- C11b NbSi2 (001), film thickness 16.3 Å: r²SCAN mean density of states in a window of roughly ±0.2 eV centred on E_F 0.301 states/eV per atom
- Cu2Zn in I4/mmm, (100) surface, 5.3 Å film: WC mean density of states in a window of roughly ±0.2 eV centred on E_F 0.324 states/eV per atom
- InSn in P4/mmm, (110) surface, 11.7 Å film: PBEsol mean density of states in a window of roughly ±0.2 eV centred on E_F 0.520 states/eV per atom
- SrCuZnGe2 (100) in I-4m2, film thickness 6.3 Å: LDA (remark: doubtful) mean density of states in a window of roughly ±0.2 eV centred on E_F 0.456 states/eV per atom
- YVSi2 (110) in Pmc21, film thickness 9.2 Å: PBEsol mean density of states in a window of roughly ±0.2 eV centred on E_F 0.875 states/eV per atom
- AgZr2 (001) in I4/mmm, film thickness 18.2 Å: PBE mean density of states in a window of roughly ±0.2 eV centred on E_F 1.098 states/eV per atom
- TaMoS4 in Pm: SCAN mean density of states in a window of roughly ±0.2 eV centred on E_F 0.402 states/eV per atom
- ScTaC2 (11-20) in R-3m, film thickness 7.9 Å: PBEsol mean density of states in a window of roughly ±0.2 eV centred on E_F 0.346 states/eV per atom